Crystal, Space group, Case, Functional, Remark, Result
Tl2LaP2S7, C2/m, -, GGA-PBEsol, -, calculated widest gap near the Fermi level 1.899 eV; calculated gap between filled and empty levels 1.899 eV
In2GeS, I-42d, -, PET-OMAD-S (machine-learned potential), -, elastic constant C44 25.32 GPa; Poisson's ratio (Hill average) 0.326; longitudinal speed of sound in a polycrystal 3.787 km/s; transverse speed of sound in a polycrystal 1.925 km/s; elastic Debye temperature 212.6 K
(0001)-oriented CoIr2Ti4 surface, R-3m, 13.8 Å film, HISS, doubtful: it includes the strain energy of another functional's geometry, surface energy 1.60 J/m²
Rh3RuHf4, I4/mmm, "Ta_Hf, 1 in 16", GGA-PBEsol, -, density of states within about 0.4 eV of the Fermi level 0.813 states/eV per atom
(110)-oriented Ti8N3O2 surface, C2/m, 10.1 Å film, DFT-LDA, -, density of states within about 0.2 eV of the Fermi level 0.799 states/eV per atom
(100)-oriented ZnBeS2 surface, Pna21, 9.3 Å film, SCAN+rVV10, -, electron affinity 2.86 eV
Ru2La3, R-3c, -, MS1, -, density of states within about 0.4 eV of the Fermi level 0.622 states/eV per atom
MgAl10O16, R3m, "neutral Mg-on-Al antisite (site 3 of 6), 27-atom cell, from the pure elements", r²SCAN, -, formation energy 3.04 eV
Au3GeSb, P-1, -, MACE-MPA-0 (machine-learned potential), doubtful, volume 22.3 Å³ per atom
ordered Ga0.75Al0.25P0.5As0.5, Cmm2, -, r²SCAN, -, lattice constant a 7.864 Å; lattice constant b 7.866 Å; lattice constant c 5.566 Å
ordered LaRh2Ge1.5Si0.5, P-4m2, "neutral V_La, 30-atom cell", r²SCAN, -, density of states within about 0.4 eV of the Fermi level 0.547 states/eV per atom
(010)-oriented TaYN2 surface, Pnma, 8.0 Å film, HSE, -, density of states within about 0.2 eV of the Fermi level 0.263 states/eV per atom
ZnTi2N, -, "thin (10-10)-oriented layer, about 13 Å thick, with Cr for the outermost Ti", HSE, -, density of states within about 0.2 eV of the Fermi level 0.329 states/eV per atom; spin polarisation near the Fermi level 19.70 %; largest spin moment on one atom 2.908 μB
(100)-oriented Al2GaMn surface, I4/mmm, 3.7 Å film, r²SCAN, doubtful: the cell's symmetry or starting geometry may have kept it from a lower structure, mean distance to the nearest neighbour 2.467 Å; distance between the film's outermost nuclei 3.648 Å; shortest distance between two atoms 2.367 Å
(110)-oriented Cs3H2F surface, I4/mmm, 12.2 Å film, r²SCAN, -, surface energy 0.11 J/m²
Ti2RuNiGe2, Pmn21, "(100) surface, 7.6 Å film", HSE03, doubtful: it includes the strain energy of another functional's geometry, surface energy 2.17 J/m²